{"formula": "SnCu₅", "sg": "R32", "xc": "r2SCAN", "reflectance (589 nm) [%]": 68.21, "index of refraction at 589 nm": 1.486, "imaginary refractive index (193 nm)": 1.903}
{"formula": "HgCu₂GeTe₃S", "sg": "Cm", "xc": "PBEsol", "reflectance (589 nm) [%]": 33.81, "index of refraction at 589 nm": 3.251, "imaginary refractive index (589 nm)": 1.256, "index of refraction at 193 nm": 1.486, "imaginary refractive index (193 nm)": 2.094}
{"formula": "MoCoCaSrO₆", "sg": "I4̄", "xc": "r2SCAN", "reflectance (589 nm) [%]": 16.45, "index of refraction at 589 nm": 2.193, "imaginary refractive index (589 nm)": 0.552, "index of refraction at 193 nm": 1.674, "imaginary refractive index (193 nm)": 0.858}
{"formula": "Sn₃TiS₆Se₂", "sg": "R3̄m", "case": "Sb replacing Se, 1 of 4 replaced", "xc": "r2SCAN", "reflectance (589 nm) [%]": 28.82, "index of refraction at 589 nm": 2.856, "imaginary refractive index (589 nm)": 1.086, "index of refraction at 193 nm": 1.795, "imaginary refractive index (193 nm)": 2.136}
{"formula": "PtCuCaO₄", "sg": "Imma", "case": "Sb replacing Cu, 1 of 4 replaced", "xc": "r2SCAN", "remark": "doubtful: the moment doesn't fit the electron count, so bands are partly filled on this k-mesh", "reflectance (589 nm) [%]": 19.79, "index of refraction at 589 nm": 2.567, "imaginary refractive index (589 nm)": 0.280, "index of refraction at 193 nm": 2.089, "imaginary refractive index (193 nm)": 1.613}
{"formula": "Ag₅Rh₄", "sg": "I4/mmm", "xc": "r2SCAN", "reflectance (589 nm) [%]": 67.76, "index of refraction at 589 nm": 2.836, "imaginary refractive index (193 nm)": 1.547}
{"formula": "Sc3CuZn2CdSi2", "sg": "Amm2", "xc": "PBEsol", "reflectance (589 nm) [%]": 55.66, "index of refraction at 589 nm": 3.780, "imaginary refractive index (589 nm)": 3.355, "index of refraction at 193 nm": 1.107, "imaginary refractive index (193 nm)": 2.445}
{"formula": "CuC₄N₆", "sg": "P4₂/mnm", "xc": "HSEsol", "reflectance (589 nm) [%]": 7.238, "index of refraction at 589 nm": 1.736, "imaginary refractive index (589 nm)": 0.000, "index of refraction at 193 nm": 2.116, "imaginary refractive index (193 nm)": 0.015}
{"formula": "zinc-blende HgTe", "experimental value": "refractive index = 3.7", "xc": "PBEsol", "reflectance (589 nm) [%]": 37.99, "index of refraction at 589 nm": 2.995, "imaginary refractive index (589 nm)": 1.833, "index of refraction at 193 nm": 1.176, "imaginary refractive index (193 nm)": 2.087}
{"formula": "VS", "sg": "Pnma", "xc": "PBEsol", "reflectance (589 nm) [%]": 54.98, "index of refraction at 589 nm": 3.196, "index of refraction at 193 nm": 2.341, "imaginary refractive index (193 nm)": 1.966}
{"formula": "Ag₄CuRh₄", "sg": "Imm2", "xc": "r2SCAN", "reflectance (589 nm) [%]": 67.94, "index of refraction at 589 nm": 2.752, "imaginary refractive index (589 nm)": 4.501, "index of refraction at 193 nm": 0.874, "imaginary refractive index (193 nm)": 1.606}
{"formula": "Fe₃MoSi₂", "sg": "P4/mmm", "xc": "PBEsol", "reflectance (589 nm) [%]": 56.39, "index of refraction at 589 nm": 3.809, "imaginary refractive index (589 nm)": 3.437, "index of refraction at 193 nm": 2.337, "imaginary refractive index (193 nm)": 2.054}
{"formula": "galena (PbS)", "sg": "Fm3̄m", "case": "Tl replacing Pb, 1 of 16 replaced", "xc": "PBEsol", "reflectance (589 nm) [%]": 48.95, "index of refraction at 589 nm": 4.911, "imaginary refractive index (589 nm)": 1.882, "index of refraction at 193 nm": 0.991, "imaginary refractive index (193 nm)": 1.616}
{"formula": "rock-salt VN", "xc": "r2SCAN", "remark": "doubtful: two programs disagree under PBEsol", "reflectance (589 nm) [%]": 82.69, "imaginary refractive index (589 nm)": 3.809, "imaginary refractive index (193 nm)": 2.154}
{"formula": "La2Pt2In", "sg": "P4/mbm", "xc": "PBEsol", "reflectance (589 nm) [%]": 51.22, "index of refraction at 589 nm": 2.611, "imaginary refractive index (589 nm)": 2.893, "index of refraction at 193 nm": 1.286, "imaginary refractive index (193 nm)": 2.230}
{"formula": "CuGaInO₄", "sg": "Cm", "xc": "PBEsol", "reflectance (589 nm) [%]": 10.74, "index of refraction at 589 nm": 1.846, "imaginary refractive index (589 nm)": 0.414, "index of refraction at 193 nm": 2.052, "imaginary refractive index (193 nm)": 0.644}